TeSe₂(101̄7) surface in R3̄m, Se termination above Te, from the bulk band edges | HSE06 | ionization potential 5.4 eV